{"compound": "NiAgCu₆", "space_group": "P2/m", "system": "at 7.5 GPa", "method": "HSE06", "calculated bandgap energy [eV]": 0.00}
{"compound": "Al₅As₄Sb", "space_group": "I-4", "system": "[001] axis strained uniaxially by +0.75%", "method": "HSE06", "average lateral strain [%]": -0.221}
{"compound": "Ir₂PtNi", "space_group": "P4/mmm", "method": "PBEsol", "density of states within about 0.2 eV of the Fermi energy [states/eV per atom]": 1.242, "average Fermi velocity [10⁵ m/s]": 3.649}
{"compound": "La₆InSn₂", "space_group": "P-62m", "method": "PBEsol", "elastic stiffness constant C33 [GPa]": 51.25, "elastic stiffness constant C44 [GPa]": 16.12, "Hill-averaged Poisson ratio": 0.365, "longitudinal sound velocity v_l (polycrystalline) [km s⁻¹]": 3.118, "transverse wave speed c_T in a polycrystalline solid [km s⁻¹]": 1.435, "elastic-constant Debye temperature T_D [K]": 151.7}
{"compound": "Sb₂Ga₂PAs₃", "space_group": "F-43m", "method": "PET-OMAD-S (machine-learned potential)", "lowest q = 0 optical phonon frequency ν_opt (minus sign if imaginary) [cm^-1]": -56.93}
{"compound": "BaAl₄", "space_group": "I4/mmm", "system": "under biaxial strain of -0.75% in the (001) plane", "method": "r2SCAN", "density of states within about 0.2 eV of the Fermi energy [states/eV per atom]": 0.246, "elastic strain energy [meV/atom]": 0.818, "average in-plane stress (tensile positive) [GPa]": -0.783}
{"compound": "InAl₄As₄Sb", "space_group": "I-4m2", "system": "under biaxial strain of +0.8% in the (001) plane", "method": "TASK", "calculated smallest direct gap [eV]": 1.980}
{"compound": "In₂SnF₄", "space_group": "I4/mmm", "method": "evGW0@r2SCAN", "strong-absorption edge at α = 10 × 10⁴ cm⁻¹ [eV]": 3.397, "reflectivity at 589 nm [%]": 17.08, "refractive index n (λ = 589 nm)": 2.409, "optical extinction coefficient at a wavelength of 589 nm": 0.000, "refractive index n (λ = 193 nm)": 1.218, "optical extinction coefficient at a wavelength of 193 nm": 1.433}